Calculated properties

1. monolayer WS2 supported by a polar CuGaP2Se6 monolayer, 2×2/1×1 interface, polar sheet strained to commensurability, its P toward WS2, Cu-side contact: rev-vdW-DF2 (remark: not checked against measurements) interlayer BE 18.92 meV/Å^2, interlayer distance between facing atomic planes 3.310 Å, electrostatic potential step ΔV (upper minus lower vacuum) 0.227 V
2. an antiparallel bilayer of HfS2 sliding from AbC AcB to AbC BaC stacking, at -4% biaxial strain, sites lettered from the bottom, anions in capitals: optB86b-vdW (remark: not checked against measurements; sensitive to the choice of valence shells) interlayer BE 22.66 meV/Å^2, sliding energy barrier 10.78 meV per unit cell, sliding energy barrier per unit area 1.035 meV/Å^2, maximum shear stress along the interlayer sliding path 259 MPa
3. a bilayer of GaSe-type Ga2SSe (Se-Ga-Ga-S from the bottom) on H-MoTe2 sliding from AbA BccB to AbA CaaC stacking, sites lettered from the bottom, anions in capitals, strained to a common lattice: LDA (remark: not checked against measurements; the LDA lacks long-range dispersion) interlayer binding energy (in AbA BccB stacking) 11.37 meV/Å²
4. 3-layer stack of WSi2N4 in AbBcBbA BaAcAaB AbBcBbA stacking, anion positions in capital letters, lowest atomic plane first: LDA (remark: not checked against measurements; the LDA lacks long-range dispersion) binding energy per interface between layers 12.71 meV/Å^2
5. bilayer of WSSe (S-W-Se from the bottom) on MoSe2 sliding from AbA BcB to AbA CaC stacking, stacking notation starts at the bottom, capitals mark anions, common in-plane lattice imposed on the layers: LDA (remark: not checked against measurements; the LDA lacks long-range dispersion) interlayer binding energy (in AbA BcB stacking) 13.25 meV/Å²
6. parallel bilayer WSe2 on the sliding pathway with initial state AbA BcB and final state AbA CaC, ε_biaxial = -1%, registry given bottom first, anions in caps: rev-vdW-DF2 (remark: not checked against measurements; sensitive to the choice of valence shells) interlayer BE 22.43 meV/Å^2, sliding energy barrier 15.67 meV per unit cell, sliding energy barrier per unit area 1.696 meV/Å^2, maximum shear stress along the interlayer sliding path 455 MPa
7. bilayer BN (0° twist, sliding from Ab Bc to Ab Ca), ε_biaxial = +2%, registry given bottom first, anions in caps: LDA (remark: not checked against measurements; the LDA lacks long-range dispersion) interlayer BE 10.34 meV/Å^2
8. MoSe2(bottom)/WSe2(middle)/MoSe2(top) trilayer in AbA CaC AcA registry, stacking notation starts at the bottom, capitals mark anions, common in-plane lattice imposed on the layers: LDA (remark: not checked against measurements; the LDA lacks long-range dispersion) binding energy per interface between layers 13.12 meV/Å^2
9. 3-layer MoS2 with AbA BcB CbC stacking, anion positions in capital letters, lowest atomic plane first: r2SCAN+rVV10 (remark: not checked against measurements) binding energy per interface between layers 22.02 meV/Å^2, Δφ (electrostatic potential in vacuum, above minus below) -55.5 mV, out-of-plane 2D polarization (positive upward) -0.491 pC/m
10. a stack of α-In2Se3-type Ga2Se3 (fourfold side down), α-In2Se3-type Ga2Se3 (fourfold side down) and α-In2Se3-type Ga2Se3 (fourfold side up) (bottom to top) in AbBcA BcCaB CbAaC stacking, sites lettered from the bottom, anions in capitals: rev-vdW-DF2 (remark: not checked against measurements; rough, as the gap is nearly or fully closed) binding energy per interface between layers 17.40 meV/Å^2, Δφ (electrostatic potential in vacuum, above minus below) -785.6 mV, out-of-plane 2D polarization (positive upward) -6.956 pC/m
11. bilayer of H-WSTe (Te-W-S from the bottom) on MoSe2 sliding from AbA BaB to AbA CbC stacking, stacking notation starts at the bottom, capitals mark anions, common in-plane lattice imposed on the layers: optB86b-vdW (remark: not checked against measurements; sensitive to the choice of valence shells) interlayer binding energy E_b (AbA BaB stacking) 26.69 meV/Å^2, interlayer sliding barrier starting from the AbA BaB configuration 40.68 meV per unit cell, activation energy per unit area for sliding away from the AbA BaB registry 4.268 meV/Å^2, energy barrier to leaving the AbA CbC stacking order by sliding 1.21 meV per unit cell, maximum lateral restoring force per unit area for interlayer sliding out of AbA BaB stacking 803 MPa
12. antiparallel bilayer of MoSi2N4 sliding from AbBcBbA BaAcAaB to AbBcBbA CbBaBbC stacking, anion positions in capital letters, lowest atomic plane first: optB86b-vdW (remark: not checked against measurements; sensitive to the choice of valence shells) interlayer binding energy (in AbBcBbA BaAcAaB stacking) 29.26 meV/Å², sliding barrier (out of AbBcBbA BaAcAaB stacking) 38.43 meV per unit cell, sliding barrier per area (out of AbBcBbA BaAcAaB stacking) 5.266 meV/Å², sliding barrier (out of AbBcBbA CbBaBbC stacking) 0.64 meV per unit cell, peak interlayer shear stress (out of AbBcBbA BaAcAaB stacking) 1096 MPa